Computed values

rocksalt NpAs(0 0 1) surface, 5.7 Å film
functional: r2SCAN
density of states within about 0.2 eV of the Fermi energy: 0.265 states/eV per atom
near-E_F spin polarization: 85.89 %
largest single-site spin moment (m_max): 3.689 μ_B